DFT results

compound & symmetry & system & functional & DOS near EF (about ±0.2 eV) [states/eV per atom] \\
\hline
SrPd₂InSi & P4/nmm & (100) surface, t_film = 6.5 Å & HSE06 & 0.398 \\